Simulation summary

Q: What does r2SCAN give for hexagonal CaNb4O11 [P6322, no. 182] (remark: signs depend on the cell's orientation)?
A: The electro-optic coefficient r41 is -2.15 pm/V.

Task: estimate the r2SCAN result for trigonal ordered MgTe0.5S0.5 [P3m1, no. 156].
Answer: n (E ⊥ c) 2.116 and refractive index for polarisation parallel to the c-axis 2.132

Task: estimate the r2SCAN+rVV10 result for orthorhombic Sr5P4 [Cmce, no. 64].
Answer: max. phonon frequency 376 cm⁻¹, ⟨ωph⟩ 156 cm⁻¹, Debye characteristic temperature from the first moment of the phonon spectrum 300 K, largest gap in the phonon spectrum 94 cm⁻¹, energy of zero-point lattice vibrations 29.0 meV atom⁻¹ and mass-specific isochoric heat capacity at 298 K 0.378 J/g·K

Q: What does HSE06 + SOC give for p-type carriers in monoclinic Sr2ZnPN [P21/m, no. 11]?
A: The thermoelectric power (TEP) at 900 K with doping of 1e+18 per cubic centimetre is 610 μV K⁻¹, the thermoelectric power (TEP) at 900 K with doping of 1e+19 per cubic centimetre is 412 μV K⁻¹, the thermoelectric power (TEP) at 900 K with doping of 1e+20 per cubic centimetre is 219 μV K⁻¹ and the thermoelectric power (TEP) at 900 K with doping of 1e+21 per cubic centimetre is 50 μV K⁻¹.